Simulation summary

At the DFT (LDA) level, CaO8SrW2 [I-4, No. 82] (remark: doubtful: it includes the strain energy of another functional's geometry) shows a ΔHf of -2.9 eV per atom.